* an O vacancy near the interface of Si2N2O on Si(001), 2.8 Å into the amorphous Si2N2O from interface 2, at a site bonded to 2 Si: HSE06 hybrid DFT (remark: one site in one model) total spin moment in charge state +2 0.00 μ_B, shortest Si–Si internuclear distance across the vacancy with defect charge q = +2 5.17 Å
* a-Al2O3 with an OH site density of 7.2 sites/nm², reaction O-[C4H12NSi]* + MoOCl4 → O-MoOCl3* + [C4H12NSi]Cl at a full inhibitor layer of bis(dimethylamino)dimethylsilane (bound by SiMe2(NMe2)2 + H* → SiC4H12N* + C2H7N; 1.8 per nm²), less one molecule per cell,, 1.11 nm² cell: HSE06-D3(BJ)//r²SCAN+rVV10 (remark: not checked against measurements; one patch of a glass that a learned potential made; other bonds change too; the slab has a lower form) adsorbed-product state energy with respect to the isolated reactants -1.21 eV, reaction energy between isolated reactants and isolated products -0.37 eV